DFT results

compound  symmetry  functional  remark  result
Mn(AsF6)2  No. 148  r²SCAN+U+rVV10  -  heat of formation -2.43 eV/atom
HfAl2 (311) surface  No. 227  r²SCAN  -  surface energy 1.82 J/m^2
MgCdZn2S4  No. 82  r²SCAN  -  heat of formation -1.09 eV/atom
V3WC4  No. 221  r²SCAN  the magnetic order is undecided  maximum local magnetic moment 0.39 μ_B; net magnetization 0.00 T; Fermi-level spin polarization magnitude 0.00 %; magnetic energy difference ΔE = E_other − E_FM (lowest-energy other order) -5 meV per magnetic atom
CsTaAs2O6  No. 8  r²SCAN  -  calculated smallest direct gap 3.51 eV
Ba3Nb2O7(O2)  No. 1  r²SCAN  -  heat of formation -2.91 eV/atom
Ba3MgSi2O8  P-3m1  r²SCAN  -  crystal density 5.18 g/cc; E_hull (compound itself excluded from the hull) 5 meV per atom; E_coh 6.07 eV/atom
KYHfTiO6  No. 14  r²SCAN+rVV10  -  magnetization M 0.00 μB/atom